First-principles data

Task: estimate the r2SCAN+rVV10 result for Ca4As2Te in Fd-3m (remark: without LO-TO splitting).
Answer: highest Γ-point phonon frequency 262 cm⁻¹